Computed values

[r²SCAN] rhombohedral Y8BTe4Se3 [R-3m, rhombohedral], I on the Te site (I(Te)) (site 1 of 2), on 1 of 8 sublattice sites: lattice constant a = 8.315 Å, lattice constant c = 21.13 Å, mean distance from the doped site to its 6 nearest neighbours = 3.441 Å, change in volume per atom = 0.707 %